At the DD-r2SCANH with spin-orbit coupling level, pyrochlore Y2Hf2O7 (space group Fd-3m) shows an excess of the least direct gap over the band gap by DD-r2SCANH of 0.00 eV.
According to r2SCAN with independent particles and HSE06's gap, where absorption reaches 1 per μm, In2GaSiS3 (space group P-3m1) has a photon energy at which absorption reaches 1 per μm of 1.57 eV.